Calculated properties

r2SCAN gives LiYCu2As2 [P-3m1, #164] (without spin polarization) a heat of formation of -0.82 eV per atom.